DFT results

Calculations on the CRb(010) surface [Pnma, orthorhombic] (9.4 Å film) with HSE06 yield an electron affinity (EA) of 0.67 eV.